Q: What does r²SCAN give for Tl₂Ba₃Mo₃Re₂O₂₀ (space group I4₁/a)?
A: The modulus of rigidity (G) is 17 GPa and the Young's modulus E is 46 GPa.

Q: What does a fit to the RPA's screening (on r2SCAN's bands) give for BaMgO₂ (space group P3₁21)?
A: The range-separation parameter of the model dielectric function is 1.31 Å⁻¹.

Task: estimate the r2SCAN+rVV10 result for K₅Th₄Ir₁₂Si₁₂ (space group Cmmm).
Answer: modulus of rigidity (G) 19 GPa and Young's modulus E 46 GPa

Q: What does r²SCAN give for Lu₁₆Zr₁₅O₅₂(BO₃)F (space group Pm)?
A: The magnetic moment is 0.00 μB per atom.

Q: What does r2SCAN+rVV10 give for Na₂La₂Th₅ (space group P3̄m1)?
A: The B_0 is 31 GPa.

Q: What does r2SCAN+rVV10 give for the (110) surface plane of Ba₄Pt₂Bi (space group I4̄2d)?
A: The work function φ is 2.24 eV.

Q: What does GGA-PBEsol give for MgAuCd (space group F4̄3m)?
A: The computed bandgap is 0.00 eV.

Q: What does r²SCAN give for Hf2MoAl3 (space group R-3m)?
A: The r2SCAN electron-phonon resistivity at 300 K in the lowest-resistivity direction is 22.63 μΩ-cm, the resistivity anisotropy ρ_max/ρ_min (r2SCAN) is 2.16, the electrical resistivity due to phonon scattering at 77 K, calculated with Ziman's formula and the r2SCAN functional is 5.71 μΩ-cm, the temperature coefficient of the phonon-limited resistivity at 300 K in r2SCAN is 0.362 % per K, the electron transport lifetime τ_tr at 300 K (Drude model, r2SCAN) is 9.3 fs and the Drude plasma frequency calculated with r2SCAN is 3.86 eV.

Task: estimate the r²SCAN result for wurtzite BeTe.
Answer: hole effective mass in the heaviest direction 0.85 mₑ, energy separation to the next band at the valence band maximum 0.00 eV, minimum splitting between the top two valence bands near the VBM 0.00 eV and splitting between the spin-up and spin-down valence band maxima 0.00 eV

Task: estimate the r²SCAN result for the (101̄1) surface plane of Ag₈HfNb₇O₂₄ (space group R3).
Answer: surface energy per unit area 0.79 J/m2

Q: What does r²SCAN give for Ni4ZnGa3 (space group Im-3m)?
A: The modulus of rigidity (G) is 49 GPa and the Young's modulus E is 134 GPa.

Task: estimate the r²SCAN result for Hf₃TaWSi₃N (space group P6̄c2).
Answer: average volume per atom 15.0 Å^3/atom